| Crystal | System | Theory | Effective coordination number of Hf | Mean bond length of Hf [Å] | Effective coordination number of Zr | Mean bond length of Zr [Å] | Effective coordination number of O | Mean bond length of O [Å] |
|---|---|---|---|---|---|---|---|---|
| Hf0.5Zr0.5O2, tetragonal, S.G. P42/nmc | film constrained in plane to the (111) net of the polar phase, biaxially strained by -1%, own lowest-energy orientation, alloy modeled by one Hf16Zr16O64 SQS | r2SCAN+rVV10 | 6.6 | 2.137 | 6.7 | 2.151 | 3.3 | 2.144 |